Calculated properties

When the (0001) surface of Pt4Ag3Au5 in P-62m (slab: large) is calculated with BEEF-vdW, on RPBE's structures, the adsorption energy of OH by BEEF-vdW is 1.17 eV, the adsorption energy of OOH by BEEF-vdW is 4.06 eV and the adsorption energy of OH less that of OOH by BEEF-vdW is -2.89 eV.